formula & symmetry & functional & remark & result \\
\hline
CuZnP$_2$O$_7$ & P$\bar{1}$ & DFT (r2SCAN) & - & magnetic moment 0.00 μB per atom \\
Y$_2$PS & R$\bar{3}$m & DFT (r2SCAN) & metallic, and in good metals electrons carry most of the heat & electronic thermal conductivity by Wiedemann Franz at 300 K 49 W/(m K); bulk over shear modulus 1.48; longitudinal sound speed 6.23 km/s; transverse sound speed 3.71 km/s; mean sound speed 4.11 km/s; Debye temperature 436 K; minimum lattice thermal conductivity 0.96 W/(m K) \\
Y$_4$ZnInAl$_2$ & R$\bar{3}$m & DFT (r2SCAN) & - & colour CIELAB (L*) 81; colour CIELAB (a*) 2; colour CIELAB (b*) 0.00; colour CIELAB (C*) 2 \\
Y$_2$Sc$_4$Si$_3$O$_2$ & I4/mmm & DFT (r2SCAN) & - & colour CIELAB (L*) 71; colour CIELAB (a*) 0.00; colour CIELAB (b*) 0.00; colour CIELAB (C*) 0.00 \\
C$_8$H$_7$CoN$_3$OS$_2$ & P$\bar{1}$ & r2SCAN+rVV10 & - & formation energy -0.02 eV per atom \\
Sr$_2$IrInN & P4/mmm & DFT (r2SCAN) & - & electrons per atom (filled shells, Ir 5d) 7.7; band centre from the Fermi level (filled shells, Ir 5d) -2.96 eV; electrons per atom (filled shells, In 5s) 1.6; band centre from the Fermi level (filled shells, In 5s) -5.47 eV; electrons per atom (filled shells, In 5p) 2.6; band centre from the Fermi level (filled shells, In 5p) -1.42 eV \\
KBe$_2$CrF$_8$ & R$\bar{3}$ & hybrid DFT (HSE06) & - & sizes of the largest moments within atomic spheres (Cr) 2.44 μB \\
LuFe$_4$Al$_8$ & I4/mmm & DFT (r2SCAN) & - & states at the Fermi level 0.45 per eV per atom \\